First-principles data

When an In atom (bonded to 5 O; 3.88 Å from the defect) at an O vacancy holding one H (charge +1; as H on metal; the missing O was bonded to 1 In, 1 Ga and 2 Zn; nearest metals Zn at 1.7 Å, Zn at 1.8 Å, Ga at 2.1 Å, In at 3.0 Å and Zn at 3.2 Å) in a-InGaZnO4 obtained at a quenching rate of 3 K ps⁻¹ is calculated with r2SCAN (remark: such values missed their lab check, which had only other elements; a learned potential made the glass; includes a lasting rearrangement of the glass), the quadrupole coupling C_Q of ¹¹⁵In is 92 MHz and the field-gradient asymmetry η is 0.85.